{"formula": "Hf4CN3", "sg": "P4/mmm", "case": "(110) surface, 11.3 Å film", "xc": "MS0", "remark": "doubtful: it includes the strain energy of another functional's geometry", "surface energy [J/m²]": 1.6}
{"formula": "Mg7Sn (100)", "sg": "I4/mmm", "case": "d_slab = 4.5 Å", "xc": "optB88-vdW", "remark": "doubtful: it includes the strain energy of another functional's geometry", "surface energy [J/m²]": 0.8}
{"formula": "SrTiSb2", "sg": "R-3m", "case": "(11-20) surface, 4.1 Å film", "xc": "r2SCAN meta-GGA", "surface energy [J/m²]": 0.5}
{"formula": "NiTe", "sg": "R3m", "case": "(11-20) surface, 10.3 Å film", "xc": "r2SCAN meta-GGA", "surface energy [J/m²]": 0.5}
{"formula": "Ru4CoAl5 (110)", "sg": "P4/mmm", "case": "d_slab = 8.3 Å", "xc": "PET-OMat-S (machine-learned potential)", "surface energy [J/m²]": 2.1}
{"formula": "CsClF2 (001)", "sg": "Pnnm", "case": "d_slab = 9.7 Å", "xc": "r2SCAN meta-GGA", "surface energy [J/m²]": 0.2}
{"formula": "TaNbC2 (100)", "sg": "P4/nmm", "case": "d_slab = 4.7 Å", "xc": "r2SCAN+SOC", "remark": "doubtful: it includes the strain energy of another functional's geometry", "surface energy [J/m²]": 3.5}
{"formula": "CdSn3Se4", "sg": "R-3m", "case": "(10-10) surface, 4.8 Å film", "xc": "r2SCAN meta-GGA", "surface energy [J/m²]": 0.2}
{"formula": "Pd4Sn (100)", "sg": "Fdd2", "case": "d_slab = 9.6 Å", "xc": "HISS", "remark": "doubtful: it includes the strain energy of another functional's geometry", "surface energy [J/m²]": 1.0}
{"formula": "YbHg2 (11-20)", "sg": "P6/mmm", "case": "d_slab = 9.7 Å", "xc": "r2SCAN meta-GGA", "surface energy [J/m²]": 0.9}
{"formula": "Sn4GeTe5 (100)", "sg": "I4", "case": "d_slab = 9.8 Å", "xc": "PET-OMat-S (machine-learned potential)", "surface energy [J/m²]": 0.2}
{"formula": "UAl4 (uranium tetraaluminide)", "sg": "Imma", "case": "(100) facet, d_slab = 6.5 Å", "xc": "DFT (PBEsol)", "remark": "not the ground state", "surface energy [J/m²]": 1.5}
{"formula": "AgCu8 (0001)", "sg": "R-3", "case": "d_slab = 12.5 Å", "xc": "EAM (force field)", "surface energy [J/m²]": 1.3}
{"formula": "YNiP2 (100)", "sg": "I-4m2", "case": "d_slab = 9.4 Å", "xc": "MACE-MPA-0 (machine-learned potential)", "surface energy [J/m²]": 1.6}
{"formula": "Pb2O3", "sg": "Pnma", "case": "(001) surface, 5.9 Å film", "xc": "HISS", "remark": "doubtful: it includes the strain energy of another functional's geometry", "surface energy [J/m²]": 0.3}
{"formula": "In2PSb", "sg": "P21/m", "case": "(010) surface, 5.5 Å film", "xc": "r2SCAN meta-GGA", "surface energy [J/m²]": 0.4}